First-principles data

| Compound | Space group | Case | Functional | dNN(La–P) at q = +1 [Å] | La off-site displacement, q = +1 [Å] | dNN(La–P) at q = 0 [Å] | La off-site displacement, q = 0 [Å] |
|---|---|---|---|---|---|---|---|
| InAl3P4 | P-43m | La on Al's site, an ordered alloy | HSE06 hybrid DFT | 2.75 | 0.41 | 2.77 | 0.07 |